First-principles data

crystal & system & method & remark & adsorption free energy in the harmonic approximation at 200 °C and 10 Pa [eV] & adsorption free energy in the harmonic approximation at 300 °C and 10 Pa [eV] & adsorption free energy in the harmonic approximation at 400 °C and 10 Pa [eV] \\
\hline
SiCl2(CH3)2 adsorbed on W(110) & - & rev-vdW-DF2 & this method missed its lab check on binding energies & 0.54 & 0.78 & 1.02 \\
CH$_3$CCH/Ru(10-11) adsorption system & - & r²SCAN+rVV10//rev-vdW-DF2 & the same calculation in rev-vdW-DF2 missed its lab check on binding energies & -2.35 & -2.09 & -1.83 \\
SiBr3CH3 adsorbed on Si-terminated tetragonal WSi2(112) & - & optB88-vdW//rev-vdW-DF2 & the same calculation in rev-vdW-DF2 missed its lab check on binding energies & 0.66 & 0.92 & 1.17 \\
HCN* on Si-terminated PtSi(011) (setting with b < a < c) & - & optB88-vdW//rev-vdW-DF2 & the same calculation in rev-vdW-DF2 missed its lab check on binding energies & 0.10 & 0.35 & 0.60 \\
surface-bound MoOBr$_3$ on (10-11)-oriented hexagonal MoSi$_2$ with silicon termination & - & r²SCAN+rVV10//rev-vdW-DF2 & the same calculation in rev-vdW-DF2 missed its lab check on binding energies; the surface itself rearranges; some starts fell apart, so it may be short-lived & -2.07 & -1.76 & -1.45 \\
Zn adatom on Cu(111) & - & optB88-vdW//rev-vdW-DF2 & the same calculation in rev-vdW-DF2 missed its lab check on binding energies & -0.13 & 0.06 & 0.26 \\
adsorbed CH$_3$NCH$_2$ on Si-terminated C54-TiSi$_2$(111) & - & RPBE//rev-vdW-DF2 & the same calculation in rev-vdW-DF2 missed its lab check on binding energies & 0.63 & 0.91 & 1.18 \\
Ru(acac)2(CO)2 adsorbed on Al-terminated RuAl(100) & acac: acetylacetonate & optB88-vdW//rev-vdW-DF2 & the same calculation in rev-vdW-DF2 missed its lab check on binding energies & -2.53 & -2.16 & -1.79 \\
SiH$_4$ adsorbed on the Ni/Si-terminated NiSi(111) surface & - & rev-vdW-DF2 & this method missed its lab check on binding energies & 0.67 & 0.85 & 1.03 \\
SiCl$_2$/Rh(211) adsorption system & - & r²SCAN+rVV10//rev-vdW-DF2 & the same calculation in rev-vdW-DF2 missed its lab check on binding energies; some starts fell apart, so it may be short-lived; the slab's lower magnetic state isn't used & -3.20 & -2.94 & -2.69 \\
Ni(iPr-amd)2 adsorbed on Ni-terminated δ-Ni2Si(100) (axes b < a < c) & iPr-amd: N,N'-diisopropylacetamidinate & rev-vdW-DF2 & this method missed its lab check on binding energies & -1.44 & -1.07 & -0.71 \\
CpH adsorbed on Al-terminated γ-TiAl(110) & - & optB88-vdW//rev-vdW-DF2 & the same calculation in rev-vdW-DF2 missed its lab check on binding energies & 0.58 & 0.83 & 1.08 \\
BBr$_3$/Mo(110) adsorption system & - & optB88-vdW//rev-vdW-DF2 & the same calculation in rev-vdW-DF2 missed its lab check on binding energies; some starts fell apart, so it may be short-lived & 0.38 & 0.63 & 0.88 \\
Al(C$_2$H$_5$)$_2$(acac) on Al/Co-terminated CoAl(110) & acac: acetylacetonate & rev-vdW-DF2 & this method missed its lab check on binding energies; the program warned about an electronic state & -0.30 & 0.05 & 0.39 \\
HCN* on Si-terminated TiSi(210) (cell axes b < c < a) & - & rev-vdW-DF2 & this method missed its lab check on binding energies & -0.56 & -0.30 & -0.04 \\
O$_2$* on Si-terminated HfSi(210) (cell axes b < c < a) & - & rev-vdW-DF2 & this method missed its lab check on binding energies; some starts fell apart, so it may be short-lived & -1.69 & -1.45 & -1.21 \\